DFT results

NiRh3Cd2 (R-3m) by r2SCAN meta-GGA -> atomic hydrogen adsorption energy minus CO adsorption energy from the r²SCAN meta-GGA 1.55 eV
cubic Ti$_{4}$As$_{3}$ (I-43d, #220) by r2SCAN meta-GGA -> atomic hydrogen adsorption energy minus CO adsorption energy from the r²SCAN meta-GGA 1.60 eV